We ran r²SCAN+rVV10 on Rb2Bi2US6 (C2/m) and found that its largest spin moment within a sphere is 1.91 μB.

We ran DFT (r2SCAN) on Ra2OsO4 (I4/mmm) and found that its largest spin moment within a sphere is 0.83 μB.

When La21Fe8Sn7C12 (Fm-3m) is calculated with DFT (r2SCAN), the largest spin moment within a sphere is 1.79 μB and the best other order less best altermagnet is -14 meV per magnetic atom.

When Ti4Ni2Pt3 (C2/m) is calculated with DFT (r2SCAN), the largest spin moment within a sphere is 0.58 μB.

When CuZnP2O7 (P-1) is calculated with r²SCAN+U, the largest spin moment within a sphere is 0.76 μB.

We ran DFT (r2SCAN) on Cr2Mn4Ga3C3 (C2/c) and found that its largest spin moment within a sphere is 2.73 μB, its mean spin splitting in the top 1 eV of filled states is 0.043 eV, its mean spin splitting in the bottom 1 eV of empty states is 0.036 eV, its largest spin polarisation of a current is 9 % and its best other order less best altermagnet is 6.6 meV per magnetic atom.

When KCuMoCl6 (C2/c) is calculated with r²SCAN+U+rVV10, the largest spin moment within a sphere is 2.08 μB.

When K3FeO2 (P41212) is calculated with DFT (r2SCAN), the largest spin moment within a sphere is 2.50 μB, the mean spin splitting in the top 1 eV of filled states is 0.027 eV, the mean spin splitting in the bottom 1 eV of empty states is 0.040 eV and the best other order less best altermagnet is 0.9 meV per magnetic atom.